At the GGA-PBEsol level, SrAg₂Si₂ in I4/mmm, #139 (-1% biaxial strain in the (001) plane) shows a near-Fermi-level density of states (DOS, window half-width ≈ 0.2 eV) of 0.278 states/eV per atom, a strain energy per atom of 1.484 meV/atom and an average in-plane stress (tensile positive) of -1.264 GPa.
According to r²SCAN, A15 Mo₃Ga (+1.5% uniaxial strain along [001]) has a near-Fermi-level density of states (DOS, window half-width ≈ 0.2 eV) of 0.431 states/eV per atom, a strain energy per atom of 3.799 meV/atom and an axial stress under uniaxial loading (tensile positive) of 5.506 GPa.
At the DFT-LDA level, Co₂Ag₂AlAs in P3m1, #156 shows a near-Fermi-level density of states (DOS, window half-width ≈ 0.2 eV) of 0.744 states/eV per atom.
At the vdW-DF-cx level, D022 NbAl₃ shows a near-Fermi-level density of states (DOS, window half-width ≈ 0.2 eV) of 0.132 states/eV per atom.
According to GGA-PBEsol, CoCuAl in F4̄3m, #216 has a near-Fermi-level density of states (DOS, window half-width ≈ 0.2 eV) of 0.846 states/eV per atom, an average vF of 3.026 10⁵ m/s, a G_Hill of 11.57 GPa, a modulus of elasticity (Hill average) of 33.80 GPa, a single-crystal elastic constant C11 of 154.1 GPa and a single-crystal elastic constant C12 of 135.9 GPa.
According to PBE+D3(BJ), fcc Cu (at 7.5 GPa) has a near-Fermi-level density of states (DOS, window half-width ≈ 0.2 eV) of 0.287 states/eV per atom and an average vF of 11.16 10⁵ m/s.
At the WC level, PtNiGe2 in Pmn21 (+0.5% biaxial strain in the (001) plane) shows a near-Fermi-level density of states (DOS, window half-width ≈ 0.2 eV) of 0.316 states/eV per atom, a strain energy per atom of 0.316 meV/atom and an average in-plane stress (tensile positive) of 0.907 GPa.
According to GGA-PBE, antifluorite Mg₂Sn in Fm3̄m, #225 (on the lattice of Mg2Pb) (remark: doubtful) has a near-Fermi-level density of states (DOS, window half-width ≈ 0.2 eV) of 0.091 states/eV per atom.
According to GGA-PBEsol, Ru₂B₃ in P6₃/mmc, #194 (-0.5% biaxial strain in the (0001) plane) has a near-Fermi-level density of states (DOS, window half-width ≈ 0.2 eV) of 0.205 states/eV per atom, a strain energy per atom of 0.900 meV/atom and an average in-plane stress (tensile positive) of -3.265 GPa.
According to rev-vdW-DF2, GaBNP in P3m1 (at 0.5 GPa) has a near-Fermi-level density of states (DOS, window half-width ≈ 0.2 eV) of 0.151 states/eV per atom and an average vF of 11.97 10⁵ m/s.
At the GGA-PBE level, rhombohedral BiFeO₃ in R3c, #161 (-3% biaxial strain in the (0001) plane) (remark: not the ground state) shows a near-Fermi-level density of states (DOS, window half-width ≈ 0.2 eV) of 0.608 states/eV per atom, a spin polarization P close to the Fermi level of -57.07 %, a maximum local spin moment of 2.948 μB and an average in-plane stress (tensile positive) of -6.850 GPa. Experimentally, unstrained BiFeO3 (perovskite, R3c) has an ordered moment of 3.7 μB (for Fe, neutron diffraction).
At the GGA-PBEsol level, NbMo in Cmmm, #65 shows a near-Fermi-level density of states (DOS, window half-width ≈ 0.2 eV) of 0.598 states/eV per atom and an average vF of 7.842 10⁵ m/s.
According to vdW-DF-cx, Mn₂NiAuSb₂ in R3m, #160 (+1% biaxial strain in the (0001) plane) has a near-Fermi-level density of states (DOS, window half-width ≈ 0.2 eV) of 0.223 states/eV per atom, a spin polarization P close to the Fermi level of 63.13 % and a maximum local spin moment of 4.157 μB.
At the revPBE level, ReCu in P4/mmm, #123 shows a near-Fermi-level density of states (DOS, window half-width ≈ 0.2 eV) of 0.616 states/eV per atom and an average vF of 5.362 10⁵ m/s.
At the MS2 level, AgZn in Pm3̄m, #221 (on the lattice of AgCd) shows a near-Fermi-level density of states (DOS, window half-width ≈ 0.2 eV) of 0.263 states/eV per atom and an average vF of 14.62 10⁵ m/s.
According to RPBE, BaNbSb₂ in I4/mmm, #139 (remark: doubtful) has a near-Fermi-level density of states (DOS, window half-width ≈ 0.2 eV) of 0.565 states/eV per atom.
According to GGA-PBE, SrCdP in P6̄m2, #187 (on the lattice of SrInP) has a near-Fermi-level density of states (DOS, window half-width ≈ 0.2 eV) of 0.723 states/eV per atom and an average vF of 4.237 10⁵ m/s.
According to PBE+D3(BJ), LaB₂ in I4/mmm, #139 has a near-Fermi-level density of states (DOS, window half-width ≈ 0.2 eV) of 0.528 states/eV per atom and an average vF of 5.666 10⁵ m/s.
According to DFT-LDA, NbMoNi₆ in P6̄m2, #187 has a near-Fermi-level density of states (DOS, window half-width ≈ 0.2 eV) of 0.660 states/eV per atom.
At the PBE+SOC level, VNbN2 in P3m1 (at 3 GPa) shows a near-Fermi-level density of states (DOS, window half-width ≈ 0.2 eV) of 0.537 states/eV per atom and an average vF of 2.691 10⁵ m/s.
At the GGA-PBEsol level, PbNbO₃ in Pm3̄m, #221 (-1.2% biaxial strain in the (001) plane) shows a near-Fermi-level density of states (DOS, window half-width ≈ 0.2 eV) of 0.387 states/eV per atom, a strain energy per atom of 4.618 meV/atom and an average in-plane stress (tensile positive) of -4.768 GPa.
According to GGA-PBE, WC-type ZrTe (remark: doubtful) has a near-Fermi-level density of states (DOS, window half-width ≈ 0.2 eV) of 0.161 states/eV per atom.
At the GGA-PBEsol level, IrPtGe2 in Pmc21 shows a near-Fermi-level density of states (DOS, window half-width ≈ 0.2 eV) of 0.167 states/eV per atom.
According to PBE+D3(BJ), SrCuSnO₄ in I4mm, #107 (on the lattice of CaCuSnO4) (remark: doubtful) has a near-Fermi-level density of states (DOS, window half-width ≈ 0.2 eV) of 0.122 states/eV per atom.